First-principles data

Q: What does DFT-HSE06 give for Cd3MgSe4 in P-43m?
A: The theoretical band-gap energy is 2.01 eV.